Calculated properties

Formula  Symmetry  Case  Theory  Remark  Result
Y,Sc-codoped polar orthorhombic (Pca2_1) HfO2 with Y on 6.25% and Sc on 6.25% of the cation sites and compensating vacancies on 3.12% of the O sites  -  σ = 0, one Hf28Y2Sc2O62 SQS supercell, coherent polarization reversal with polar/spacer layer exchange  DFT-LDA  not checked against measurements  ΔEsw (switching barrier) 39.2 meV per formula unit; relative energy of the reversed state (initial state = 0, dopants not redistributed) 19.4 meV per formula unit; half of the polarisation reversal 2P_s along the c-axis 46.8 μC cm⁻²
InGaZnO4 quenched into the amorphous state at 3 K ps⁻¹  -  Zn atom (bonded to 4 O; 3.66 Å from the defect) at interstitial H (charge -1; as a hydroxyl; nearest metals Ga at 2.6 Å, Ga at 2.6 Å, Zn at 3.1 Å, Zn at 3.1 Å and Zn at 3.2 Å)  HSE06 on r²SCAN geometries  such values missed their lab check; a learned potential made the glass; metals trap two of the electrons, and in HSE06 such forms are almost never as stable as charge +1; includes a lasting rearrangement of the glass  ⁶⁷Zn quadrupole coupling constant (C_Q) 9.2 MHz
amorphous In-Ga-Zn oxide (In:Ga:Zn = 3:2:1)  -  Ga atom (bonded to 4 O; 3.28 Å from the defect) at an O vacancy holding two H (charge 0; as two H on metals; the missing O was bonded to 2 In and 1 Zn; nearest metals In at 2.0 Å, Zn at 2.3 Å, In at 2.4 Å, Ga at 2.8 Å and Ga at 3.4 Å)  r2SCAN meta-GGA  not checked against measurements; a learned potential made the glass; with the core hole its sign may differ  ΔEB(Ga 1s, initial state) with respect to the pristine-film Ga average -0.43 eV; initial-state Ga 1s core-level binding energy shift relative to the same atom in the defect-free structure 0.23 eV
the gas-phase dissociative electron attachment e⁻ + W(SiMe3)F5 → W(SiMe3)F4⁻ + F  -  -  B2GP-PLYP-D3(BJ)//ωB97X-D3(BJ)  not checked against measurements  thermochemical threshold Eth(0 K) 2.11 eV
gaseous MoO2(Me-amd)  -  name: (N,N'-dimethylacetamidinato)dioxomolybdenum  ωB97M-V without VV10//ωB97X-D3(BJ)  -  μ_tot 7.72 D
adsorbed SiHOCH(CH2N(CH3)2)(CH3) on the (111) surface of copper  -  -  rev-vdW-DF2  -  adsorbate net charge from Bader charge analysis 0.19 e; work function change upon adsorption at one adsorbate per 0.9 nm² -1.03 eV; upper end of the adsorbate's harmonic vibrational spectrum 3075 cm^-1
one zirconium atom on an unsupported, defect-free monolayer of 1T-TiS2  -  in its adsorbed configuration  r²SCAN+rVV10  -  Bader charge of Zr 1.73 e; Hirshfeld spin population of Zr, N↑ − N↓ 0.41 Bohr magnetons; total spin moment M_tot 1.01 Bohr magnetons; minimum Zr–S separation 2.34 angstrom; minimum Zr–Ti separation 3.20 angstrom
amorphous In-Zn mixed oxide with a molar In-to-Zn ratio of 1:5  -  Zn atom (bonded to 4 O; 2.28 Å from the defect) at interstitial H (charge -1; as H on metal; nearest metals Zn at 1.7 Å, Zn at 1.9 Å, Zn at 2.3 Å, Zn at 2.6 Å and Zn at 3.1 Å)  LAK on r²SCAN geometries  such values missed their lab check; a learned potential made the glass; usually not the lowest form at this charge  ⁶⁷Zn quadrupole coupling constant (C_Q) 12.6 MHz
(101)-oriented α-cristobalite SiO2 with 4.9 single surface silanol groups per square nanometer  -  etch step (*O)3SiF + H2S(g) → (*O)2SiF(SH) + *OH (H2S breaking the Si-O back bond), periodic slab with a lateral area of 1.63 nm²  HSE06-D3(BJ)//r²SCAN+rVV10 with a CCSD(T) cluster correction  r2SCAN+rVV10 missed its lab check on barriers  E(TS) − E(adsorbed reactants) 2.21 eV; barrier height relative to the separated reactants 1.72 eV; backward activation energy Ea,b 0.45 eV
monoclinic Ga2O3  -  V_O center, charge +1, spin 1/2, on the O site with 3 Ga at a mean 1.91 Å, about Cs symmetry, nucleus: Ga with 5 O at 1.90 to 2.03 Å, 3.49 Å from the atom with the most spin, mean of 2 alike  HSE06 hybrid DFT  this charge is never the stable one; the isotropic part lacks core polarization  gallium-69 hyperfine parameter along the principal axis of weakest coupling 81.7 MHz; ⁶⁹Ga A-tensor eigenvalue of intermediate magnitude 82.0 MHz; largest-magnitude principal value of the ⁶⁹Ga hyperfine tensor 104 MHz
amorphous SiO2 with one OH group per six Si atoms (Si36O75H6 model)  -  one CO2 molecule, min.-energy site, 1 cell, d(center–nearest atom) = 3.02 Å in pristine glass, min. contact d(O···O) = 2.83 Å  r²SCAN+rVV10  not checked against measurements; the glass is a bond-switching model  dissolution energy (referenced to the free gas, negative if favorable) -0.40 eV; ZPE correction to the solution energy 0.03 eV
CH3NCCH2* dissociation into CH3N* and CH2C* on the Al/Sc-terminated Al3Sc(111) surface  -  -  RPBE//rev-vdW-DF2  not checked against measurements  ΔE_rxn (species adsorbed separately) -0.49 eV
gas-phase reaction WO2Br2 + SiH4 → WO2HBr + SiH3Br  -  -  r²SCAN-D4//PBE0-D3(BJ)  not checked against measurements  enthalpy of activation, ΔH‡, at T = 298 K for a single step, with separated reactants as the zero of enthalpy 104.7 kJ mol⁻¹
pristine RuO2(110)  -  surface Ru atom (bonded to 6 O; 1.1 Å below the surface's top heavy atom; one of 6 alike)  r²SCAN ΔSCF on r²SCAN+rVV10 geometries  -  EB(Ru 3d5/2) − EB(substrate Ru 3d5/2) 0.25 eV; initial-state component of the Ru 3d5/2 binding energy shift with respect to the substrate line 0.48 eV; screening component of the substrate-referenced ruthenium 3d5/2 binding-energy shift -0.23 eV
clean Ir(111) surface  -  surface Ir atom (bonded to 9 Ir, and to N of the adsorbate; 0.2 Å above the adsorbate-free surface's top heavy atom) beside reacted ZrCp(NMe2)3 (split into C9H17N2Zr (on Ir) and C2H6N (on Ir)), surface coverage 0.98 nm⁻²  r²SCAN ΔSCF on r²SCAN+rVV10 geometries  its lab check passed, but had no case like this; other products may be lower  binding energy Eb of the iridium 4f7/2 level with respect to the Fermi energy after calibration to one experimental line 60.92 eV; EB(Ir 4f7/2) − EB(substrate Ir 4f7/2) 0.11 eV; initial-state component of the Ir 4f7/2 binding energy shift with respect to the substrate line 0.03 eV; screening component of the substrate-referenced iridium 4f7/2 binding-energy shift 0.08 eV
Ru  P6_3/mmc  step running along the [0001] direction on the (10-10) facet, single-height step modelled by the stepped (3-1-20) surface without reconstruction, terraces 6.7 Å across ending in two closely spaced planes, edge termination ranked second in stability by PBEsol, whose most undercoordinated atom is 5-coordinate Ru  LDA on rescaled PBEsol geometries  such dipoles came out smaller than the few measured ones  step dipole moment per repeat unit (positive when it reduces the work function) 0.377 D
Si(100)-(2×1), with one OH and one H on each dimer, and every OH on the same side of the row  -  I atom (bonded to Hf; one of 4 alike) of intact adsorbed HfI4, coverage 0.85 per nm²  r²SCAN ΔSCF on r²SCAN+rVV10 geometries  not checked against measurements  I 3d5/2 XPS chemical shift referenced to the I atom bonded to Hf in the free HfI4 molecule -2.22 eV; initial-state component of the I 3d5/2 binding energy shift with respect to I bound to Hf in gaseous HfI4 -1.10 eV; I 3d5/2 BE shift due to final-state effects, referenced to I bound to Hf in HfI4 vapor -1.12 eV
cerium-doped tetragonal-phase ZrO2 (P42/nmc), doping level 6.25% of cation sites  -  on a (001) polar-phase template at -1% epitaxial strain, in its own energetically favored orientation, one Zr30Ce2O64 quasirandom configuration  r²SCAN+rVV10  -  ⟨Z*⟩ of Ce 5.42 e; ⟨Z*⟩ of Zr 5.48 e; ⟨Z*⟩ of O -2.74 e
gas-phase dissociation RhCp(CO)(NMe3)⁻ → Rh(CO)(NMe3) + Cp⁻  -  -  ωB97M-V//ωB97X-D3(BJ)  not checked against measurements  reaction energy for dissociation at 0 K 1.32 eV
the reaction CH3NH* → CH3* + NH* on Co(0001)  -  -  RPBE//rev-vdW-DF2  not checked against measurements  ΔE_rxn (species adsorbed separately) -0.32 eV
amorphous Al2O3 with 7.2 OH per nm²  -  In atom (in C2H6In; bonded to 2 C, and to 2 O of the surface) of reacted InMe3 (split into C2H6In (on O) and CH3 (on Al)), coverage 0.90 per nm²  PBEsol ΔSCF on r²SCAN+rVV10 geometries  its lab check passed, but had no case like this; one small patch, and a learned potential made the glass; the surface is metastable, as it has a lower form; its calibration, in a metal, may not carry over; other products may be lower  indium 3d5/2 ionisation energy referred to the adsorbate-free surface's vacuum level after calibration against a single measured line 449.64 eV
I⁺ elimination from AlBrI2⁺ in vacuum to yield AlBrI  -  -  ωB97M-V//ωB97X-D3(BJ)  not checked against measurements  reaction energy for dissociation at 0 K 4.16 eV
gaseous ZnH(CF3)  -  name: hydrido(trifluoromethyl)zinc  ωB97X-D3(BJ)  -  zero-point energy 0.534 eV; lowest harmonic vibrational frequency 162 cm^-1; largest harmonic wavenumber 1977 cm^-1
one added water molecule (whole or as two hydroxyls) in amorphous In-Ga oxide (In:Ga = 3:1)  -  at a site beside a void where it rests at charge 0 as two hydroxyls, with O bonded to In at 2.15 Å, In at 2.24 Å, In at 2.39 Å, and O bonded to In at 2.24 Å, In at 2.27 Å  HSE06 (relaxed in HSE06)  a learned potential made the glass; not checked against measurements, and a related check on crystals missed; one site in one model  ΔE(molecule → 2 OH) -0.29 eV
monoclinic (P21/c) HfO2 with In on 6.25% of the cation sites and compensating vacancies on 1.56% of the O sites  -  clamped to the polar phase's (001) plane at -2% biaxial strain, in its own lowest orientation, one quasi-random Hf30In2O63 cell  DFT-LDA  not checked against measurements  one third of the trace of the static dielectric tensor at fixed strain 16.5; static relative permittivity perpendicular to the film plane, strain held fixed, long axis along the normal and twofold axis lying in the plane 14.3; ε∞ (mean) 4.98; lowest eigenvalue of the clamped static dielectric tensor 14.0; intermediate principal static dielectric constant (strain-clamped) 17.3; ε_max^S (static, largest principal value) 18.2
pseudomorphically strained Mg thin film on an adsorbate-free TaC(100) substrate  -  -  RPBE  the same calculation in r2SCAN+rVV10 missed its lab check on wetting  wetting energy per atom for monolayer 1 (relative to unstrained bulk metal, negative if wetting is favorable) -0.08 eV; energy per atom to add ML 2, referenced to strain-free bulk metal -0.02 eV; energy per atom to add ML 3, referenced to strain-free bulk metal 0.04 eV; change in surface energy on adding the first monolayer, relative to the bulk metal -0.12 J m-2; cohesive energy per atom of the first monolayer on the substrate, including film–substrate bonding, vs. free atoms (positive = bound) 1.41 eV
aqueous conversion of [MoO2(C6H5O7)(OH)]²⁻ (distorted octahedral, singlet, ligand bound by 1 alcohol O and 2 carboxyl O, protonated at carboxyl O) to [MoO2(C6H5O7)(OH)(H2O)]²⁻ (octahedral, singlet, ligand bound by 1 alcohol O and 1 carboxyl O, protonated at carboxyl O)  -  balanced by liquid water; ligand, in any protonation state: citrate  LC-ωPBE-D3(BJ)/SMD//B3LYP-D4 with no outer waters  not checked against measurements  standard Gibbs free energy change at 25 °C 38.7 kJ mol⁻¹
non-crystalline Si3N4 with 4.3 surface NH2 and 4.3 surface NH per square nanometer  -  reaction N-H* + Hf(NMe2)4 → N-Hf(NMe2)3* + HNMe2 (Hf(NMe2)4 = tetrakis(dimethylamido)hafnium) at a full inhibitor layer of methanesulfonic acid (bound by MeSO3H + NH2* → CH3SO3* + NH3; 3.4 per nm²), less one molecule per cell,, supercell area 1.16 nm², p_gas = 10 Pa  transition-state theory on r²SCAN+rVV10  not checked against measurements; its edge-sharing tetrahedra may be unusually reactive; one patch of a glass that a learned potential made; the slab has a lower form; with estimated vibrations  Arrhenius activation energy of the reaction from the adsorbed state at 250 °C 1.26 eV; log10 of the pre-exponential factor for the reaction from the adsorbed state in s⁻¹ at 250 °C 13.1; log10 of the surface reaction rate constant relative to the adsorbed state, k in s⁻¹, T = 250 °C 1.0; log10(k_rev/s⁻¹) at 250 °C 9.3; base-10 logarithm of the reactive sticking coefficient, 250 °C -14.8
aqueous-phase [Sr(SO4)(H2O)7]  -  dodecahedral, singlet, ligand bound by 1 sulfuryl O; ligand, in any protonation state: sulfate  B3LYP-D4/C-PCM with no outer waters  -  distance from the most positive H to its bonded O atom 0.970 angstrom; ZPVE 478.7 kJ mol⁻¹; CN of Sr 8
reaction MoH2Cp2* → MoHCp2* + H* on Mo(110) precovered with 11.4 NH per nm²  -  simulation cell of 1.75 nm² in the surface plane  r²SCAN+rVV10//rev-vdW-DF2  the same calculation in rev-vdW-DF2 missed its lab check on clean surfaces' barriers  transition-state energy relative to the gas-phase reactant 0.86 eV
unsupported (110) nanosheet comprising 8 cationic layers of m-HfO2 (P21/c)  -  H2O coverage of 3 per 38 Å² on each side  r²SCAN+rVV10  not checked against measurements; sensitive to the arrangement of H  absolute electrostatic potential energy difference between the vacuum regions on either side of the slab 0.01 eV; ionisation energy change ΔIE from the bare film (bulk band-edge reference, two-face average) -0.06 eV
polar orthorhombic (Pca21) ZrO2 with Y on 12.5% of the cation sites and compensating vacancies on 3.12% of the O sites, with the dopants filling adjacent cation planes in turn, normal to the polar phase's b axis  -  stress-free, Zr28Y4O62 cell, single domain, axis 1 the long one and 3 along the polarization as counted from fluorite  DFT (PBEsol)  not checked against measurements; the polar phase is strongly distorted; functionals disagree widely  d33 -0.2 pm/V; d33,f with in-plane substrate clamping, along c -0.84 pm/V